First-principles data

MACE-MPA-0+D3(BJ) (machine-learned potential) gives MoWSe2Te2 in P3m1 (2 + 2 superlattice) an energy of formation of -0.4 eV per atom.
PBE+D3(BJ) predicts that a two-dimensional crystal of vanadium sulfide VS2 has an energy of formation of -0.9 eV per atom.
GGA-PBEsol gives rutile VO2 a lattice constant a of 4.540 Å, a lattice constant c of 2.807 Å, a density of 4.762 g/cm³, a mean distance to the nearest neighbour of 1.907 Å and a mean distance from V to its 6 nearest neighbours of 1.911 Å. Experiment gives it a = 4.55, c = 2.87 Å (rutile type) and a density of 4.65 g/cm³ (tetragonal, theoretical density).
PBE+D3(BJ) gives a two-dimensional crystal of platinum sulfide PtS2 (two layers, parallel, S over S) a lattice constant a of 3.536 Å, a mean distance to the nearest neighbour of 2.389 Å, a height between the outermost atoms of 8.458 Å and a spacing of the two layers' centres of 5.976 Å.
GGA-PBE gives ordered Zr0.5Ti0.5Si in P2_1/m (2 + 2 superlattice) (remark: doubtful: the average over energy may be far from the value at the Fermi level itself, and can even change the other way) a density of states within about 0.4 eV of the Fermi level of 0.368 states/eV per atom.
GGA-PBEsol predicts that Co3Pd intermetallic in Imm2 has a density of states within about 0.4 eV of the Fermi level of 0.968 states/eV per atom, a spin polarisation near the Fermi level of -67.36 % and a largest spin moment on one atom of 1.742 μB.
DFT-LDA gives TaNbW2Mo2 intermetallic in Aem2 (2 + 2 superlattice) a density of 14.54 g/cm³, a mean distance to the nearest neighbour of 2.700 Å, a lattice constant a of 6.328 Å, a lattice constant b of 4.492 Å, a lattice constant c of 13.39 Å and a mean distance from Ta to its 8 nearest neighbours of 2.757 Å.
GGA-PBEsol gives the tin silicide SnSi2 in I4_1/amd a density of 3.968 g/cm³, a mean distance to the nearest neighbour of 2.459 Å, a lattice constant a of 4.092 Å, a lattice constant c of 17.48 Å and a mean distance from Sn to its 4 nearest neighbours of 2.570 Å.
DFT-LDA predicts that the magnesium cadmium zinc sulfide MgCdZn2S4 in P3m1 (1 + 1 superlattice) has a hole mass (harmonic mean over directions) of 0.481 m_e.
WC predicts that Ga3As2Bi in I-4m2 (remark: doubtful: it includes the strain energy of another functional's geometry) has an energy of formation of -0.1 eV per atom.
GGA-PBEsol predicts that rock-salt AgCl in Fm-3m has a mean electronic relative permittivity of 5.523, a long-wavelength refractive index (mean over directions) of 2.350 and a birefringence (extraordinary less ordinary index) of 0.000. Experiment gives it an electronic permittivity of 4 (NaCl type, infrared reflectivity oscillator fit) and a refractive index of 2.071 (chlorargyrite, at 589 nm).
DFT-LDA predicts that Hf3Zr3C2N2 in R3 (1 + 1 superlattice) has a calculated band gap of 0.0 eV.
DFT-LDA predicts that a two-dimensional crystal of molybdenum sulfide MoS2 (two layers, turned 180°, S over S) has a calculated band gap of 1.5 eV.
GGA-PBEsol gives Mn2Fe2CoNi intermetallic in P4mm (1 + 1 superlattice) a density of 8.551 g/cm³, a mean distance to the nearest neighbour of 2.386 Å, a lattice constant a of 2.774 Å, a lattice constant c of 8.560 Å, a mean distance from Co to its 8 nearest neighbours of 2.422 Å and a mean distance from Ni to its 8 nearest neighbours of 2.446 Å.
EAM (force field) predicts that Co2PdPtNi4 in P2/m (1 + 1 superlattice) has a bulk modulus of 184 GPa.
LAK predicts that SiGe in I-4m2 (3 + 3 superlattice) has a calculated band gap of 1.0 eV. Measurements on Si0.5Ge0.5 (alloy, amorphous) find an optical gap of 1.43 eV (film, hydrogenated a-Si,Ge:H, about 50 at.% Ge, magnetron sputtered, Tauc plot).
rev-vdW-DF2 gives ZrSSe in P3m1 a volume of 24 Å³ per atom.
HSE06@PBE predicts that a sheet of WSeTe (two layers, turned 180°, Te over W) (remark: doubtful) has an electron affinity of 4.1 eV.
DFT-LDA predicts that InGaB2P2Sb2 in P3m1 (2 + 2 superlattice) has a volume of 20 Å³ per atom.
GGA-PBE gives Zr2MoWGe4Si4 in Pmc2_1 (2 + 2 superlattice) an energy of formation of -0.2 eV per atom.
HSE06@PBE gives a two-dimensional crystal of ordered In0.5Ga0.5S (two layers, turned 180°, S over a hollow) (remark: doubtful) an electron affinity of 4.0 eV.
SCAN gives AgCuAl intermetallic in I4mm (remark: doubtful: it includes the strain energy of another functional's geometry) an energy of formation of -0.2 eV per atom.
PET-OMat-S (machine-learned potential) predicts that the iron cobalt nickel boride Fe2CoNiB4 in Pmm2 (1 + 1 superlattice) has an energy of formation of -0.3 eV per atom.
GGA-PBE gives the tin zirconium ruthenium oxide Sn2ZrRuO6 in R3m a net moment of 0.2 μB per atom.
DFT-LDA predicts that a two-dimensional crystal of GeSb2S4 (two layers, parallel, S over Sb) (remark: doubtful) has a work function of 4.9 eV.
rev-vdW-DF2 predicts that a two-dimensional crystal of MoSSe (two layers, turned 180°, S over Se) has a calculated smallest direct gap of 0.965 eV.
PET-OMat-S (machine-learned potential) predicts that the hafnium zirconium niobium nitride HfZrNb2N4 in Pmc2_1 (2 + 2 superlattice) has a shear modulus (Hill average) of 145.5 GPa, a Young's modulus (Hill average) of 372.0 GPa, a Poisson's ratio (Hill average) of 0.278, a longitudinal speed of sound in a polycrystal of 7.118 km/s, a transverse speed of sound in a polycrystal of 3.945 km/s and an elastic Debye temperature of 582.1 K.
DFT-LDA predicts that a two-dimensional crystal of tin zinc selenide SnZnSe2 (two layers, parallel, Se over a hollow) (remark: doubtful) has an ionization potential of 6.5 eV.
GGA-PBE predicts that AgCuNiIn intermetallic in P4/mmm (2 + 2 superlattice) has a volume of 15 Å³ per atom.
GGA-PBE gives Mg2Cu4SnSi in P-3m1 (2 + 2 superlattice) an energy of formation of 0.0 eV per atom.
GGA-PBE gives the zirconium titanium chromium nitride ZrTiCr2N4 in P4/mmm (2 + 2 superlattice) a volume of 10 Å³ per atom.
PBE+D3 gives ordered Ba0.5Sr0.5O2 in Amm2 (1 + 1 superlattice) a mean electron mass of 1.03 electron masses.